Simulation summary

- Rb2LiInI6 (space group I4, no. 79): HSE06 computed VBM–CBM gap 2.20 eV
- Rb2NbVBr6 (space group P-3m1, no. 164): r2SCAN+rVV10 D_calc 4.45 g/cm^3, energy relative to the most stable decomposition products 57 meV per atom, cohesive energy 3.68 eV atom⁻¹
- cubic CsSnBr3 (space group Pm-3m): HSEsol volume per atom 38.5 Å^3/atom
- MnFeO3 (space group Cc, no. 9): r2SCAN+U D_calc 5.17 g/cm^3, energy relative to the most stable decomposition products 29 meV per atom [observed: MnFeO3 (bixbyite, Ia-3): density = 4.945 g/cm³]
- OsIr4Cu3 (space group P-6m2, no. 187): r²SCAN heat of formation 0.05 eV atom⁻¹
- Sr2MnGeO6 (space group Fm-3m, no. 225): r²SCAN heat of formation -2.51 eV atom⁻¹
- RbAgTe2 (space group I4/mmm, no. 139): r2SCAN+rVV10 magnetic moment 0.00 μB per atom
- AcPoCl (space group Pnma, no. 62): r2SCAN+rVV10 K0 53 GPa
- Li2CePb3 (space group P-3m1, no. 164): GGA-PBE D_calc 8.36 g/cm^3, energy relative to the most stable decomposition products 26 meV per atom, cohesive energy 3.07 eV atom⁻¹, total DOS at the Fermi energy 0.94 per eV per atom
- Li7Ti2Ag6 (space group I4/mmm): r²SCAN D_calc 5.32 g/cm^3, energy relative to the most stable decomposition products 23 meV per atom, cohesive energy 2.62 eV atom⁻¹, total DOS at the Fermi energy 0.40 per eV per atom
- CsCuHfTe2Se (space group Cmcm, no. 63): r²SCAN K0 31 GPa
- SnBrCl (space group Pnma, no. 62): r2SCAN+rVV10 magnetic moment 0.00 μB per atom
- Fe2Co5Al (space group I4/mmm, no. 139): r²SCAN volume per atom 11.4 Å^3/atom
- BaSr2BN3 (space group P4/mmm, no. 123): r²SCAN heat of formation -1.02 eV atom⁻¹
- Li2AlSi (space group F-43m): GGA-PBE volume per atom 15.1 Å^3/atom
- Mn3V2O8 (space group R-3m): r2SCAN+U computed lowest direct bandgap 2.10 eV